DFT results

| Crystal | Symmetry | Case | Method | Energy difference ΔE with respect to the unstrained lattice [meV/atom] | Average of the two in-plane principal stresses (tension taken as positive) [GPa] |
|---|---|---|---|---|---|
| SnGe3Se2Te2 | Pm | -3% biaxial strain in the (001) plane | DFT-LDA | 18.26 | -4.029 |